First-principles data

We ran HISS on an In substitutional on Ga paired with a native N interstitial in hexagonal GaN (net spin moment: 1 μB for charge +2, 2 μB for charge +1) (remark: the pair isn't bound at some charges; from an extrapolated curve; such barriers missed their lab check, and real ones can be far lower) and found that its height of the crossing point above the initial-state minimum in the configuration coordinate diagram, electron capture at q = +2 is 0.88 eV.
We ran harmonic transition-state theory on RPBE//rev-vdW-DF2 on Cl elimination from adsorbed SiH3Cl to adsorbed SiH3 on Si-terminated CoSi2(111) carrying 4.0 Cp/nm² (lateral cell area: 1.49 nm²) (remark: the layer has a lower arrangement that the search missed; a structure isn't fully relaxed; a lower path, on which other bonds change too, may exist; the barrier may be too low, as DFT didn't follow the whole path; the reactant is unbound in this method, so this means little) and found that its base-10 logarithm of the forward reaction rate constant in s⁻¹ at 200 °C is -7.9, its base-10 logarithm of the forward reaction rate constant in s⁻¹ at 300 °C is -4.1 and its base-10 logarithm of the forward reaction rate constant in s⁻¹ at 400 °C is -1.5.